Computed values

We ran HSE06 on an O vacancy (charge +1; the missing O was bonded to 2 In and 1 Zn; nearest metals In at 1.9 Å, In at 1.9 Å, Zn at 2.9 Å, Zn at 3.4 Å and Ga at 3.6 Å) in non-crystalline InGaZnO₄ (remark: not checked against measurements; a learned potential made the glass) and found that its ΔE vs. the mean of the q+1 and q−1 charge states (state q never stable if ΔE > 0) is 0.40 eV.